DFT results

K2PdCl6 (Fm-3m), S substituting for Cl, 16.7% S / HSE06 / calculated E_LUMO − E_HOMO 0.000 eV
Cr₂S₃ (R3̄, #148) / AM05 / calculated E_LUMO − E_HOMO 0.131 eV
Al₄BAs₅ (Cm, #8), magnesium substitutional on aluminum (Mg_{Al}) (site 3 of 4), substituted fraction x = 1/12 / PBE / calculated E_LUMO − E_HOMO 0.000 eV / calculated largest spacing between adjacent energy levels near the Fermi level 0.221 eV
GaAlB₂N₄ (R3m, #160), cadmium substitutional on gallium (Cd_{Ga}), substituted fraction x = 1/4 / PBEsol / calculated E_LUMO − E_HOMO 0.000 eV
In₂Al₂PAs₃ (R3m, #160), germanium substitutional on aluminum (Ge_{Al}) (site 2 of 2), substituted fraction x = 1/8 / LDA / calculated E_LUMO − E_HOMO 0.000 eV
Ge7Sn (P3m1), under +3% of biaxial strain in the (0001) plane / PBEsol / calculated E_LUMO − E_HOMO 0.000 eV
Si-XII, substitutional germanium impurity (Ge_{Si}) (site 2 of 2), substituted fraction x = 1/32 / PBEsol / calculated E_LUMO − E_HOMO 0.000 eV
GeBiSb₃Te₇ (P3m1, #156) / rev-vdW-DF2 / calculated E_LUMO − E_HOMO 0.172 eV / calculated largest spacing between adjacent energy levels near the Fermi level 0.213 eV
In₇As₆Sb (I4̄m2, #119), neutral copper in an interstitial position (Cuᵢ), 28-atom supercell / r²SCAN / calculated E_LUMO − E_HOMO 0.000 eV
NaAuF₄ (I4/mcm, #140), neutral vacant fluorine site (Va_{F}), 24-atom supercell / HSE06@PBE / calculated E_LUMO − E_HOMO 2.449 eV / net spin magnetisation per cell 1 Bohr magnetons / maximum spin magnetic moment on a single atom 0.514 Bohr magnetons
In₄P₂AsSb (P1, #1) / PBE+D3(BJ) / calculated E_LUMO − E_HOMO 0.027 eV
Ga₃PAs₂ (Pmm2, #25), silicon substitutional on arsenic (Si_{As}) (site 3 of 3), substituted fraction x = 1/8 / LDA / calculated E_LUMO − E_HOMO 0.000 eV
2H-SiC, neutral carbon interstitial (Cᵢ), 36-atom supercell / HSE06 / calculated E_LUMO − E_HOMO 0.902 eV / net spin magnetisation per cell 1.998 Bohr magnetons / maximum spin magnetic moment on a single atom 0.360 Bohr magnetons
In₃As₂Sb (Pm, #6), silicon substitutional on indium (Si_{In}) (site 3 of 6), substituted fraction x = 1/12 / WC / calculated E_LUMO − E_HOMO 0.000 eV
chalcopyrite ZnSnSb₂, aluminum substitutional on tin (Al_{Sn}), doped with 25% aluminum / PBEsol / calculated E_LUMO − E_HOMO 0.000 eV
TiSiC₂ (P6₃mc, #186), bismuth substitutional on titanium (Bi_{Ti}), doped with 25% bismuth / PBEsol / calculated E_LUMO − E_HOMO 0.000 eV
hexagonal-diamond Ge (P6₃/mmc, #194), +2.4% biaxial strain in the (0001) plane / PBEsol / calculated E_LUMO − E_HOMO 0.000 eV
TaNb3N4 (Pmm2) / RPBE / calculated E_LUMO − E_HOMO 0.000 eV
Sb₄Se₃Te₃ (Pm, #6), neutral selenium antisite on the antimony site (Se_{Sb}) (next to 4 Se and 2 Te), 40-atom supercell / vdW-DF-cx / calculated E_LUMO − E_HOMO 0.000 eV
Co₄GeSi₃ (R3, #146), nickel substitutional on cobalt (Ni_{Co}) (next to 6 Co, 1 Ge and 6 Si), substituted fraction x = 1/16 / TPSS / calculated E_LUMO − E_HOMO 0.000 eV
BaGaGeH (Cm, #8), +4.5% biaxial strain in the (112̄0) plane / WC / calculated E_LUMO − E_HOMO 0.000 eV
CdZn3O4 (P3m1), F substituting for O (site 3 of 8), 1 in 24 / r2SCAN+rVV10 / calculated E_LUMO − E_HOMO 0.000 eV
BiSb3SeTe5 (R3m), P substituting for Se, 1 in 4 / LDA / calculated E_LUMO − E_HOMO 0.000 eV
HfZrSe₄ (P3̄m1, #164) / optB86b-vdW / calculated E_LUMO − E_HOMO 0.101 eV